Computed values

With PBE+U, we obtain for Hg2GaAlO4 (P-3m1) an average volume per atom of 13.2 Å3/atom.
Calculations on TiRhAl2 (R-3m) with GGA-PBE yield an average volume per atom of 15.6 Å3/atom.